{"compound": "Cu substituting for Si at the Σ5 (210)[001] symmetric tilt grain boundary in diamond-cubic Si", "system": "substituting for Si 3.0 Å from the boundary plane, charge 0, one solute atom per 0.99 nm²", "method": "DFT (r2SCAN)", "remark": "not checked against measurements", "E_seg vs. substitutional solute in bulk Si (E_seg < 0: segregation favored) [eV]": -0.12}